{"formula": "W6NbTa", "sg": "No. 65", "xc": "PET-OMat-S (machine-learned potential)", "E_f [eV per atom]": -0.1}
{"formula": "PtPdSb2", "sg": "No. 164", "xc": "r2SCAN+SOC", "E_f [eV per atom]": -0.4}